Calculated properties

An isolated sheet of ScSbSeTe₂ was studied in PBE, where its E_vac − E_VBM equals 5.15 eV.

A (001) slab of rutile HfO₂ (P4₂/mnm) (6.4 Å thick film) was studied in RPBE, where its E_vac − E_VBM equals 6.07 eV.

The (11-20) surface of InGaP2 (P3m1) (10.0 Å film) was studied in PBEsol+D3, where its E_vac − E_VBM equals 5.28 eV.

Within r2SCAN, the (001) surface of CdO (Fm-3m) (18.8 Å film) is found to have an E_vac − E_VBM of 4.98 eV.